Computed values

Compound & Space group & Functional & Bulk elastic modulus [GPa] \\
\hline
CuMoZr₂ & P4/mmm & r2SCAN meta-GGA & 132 \\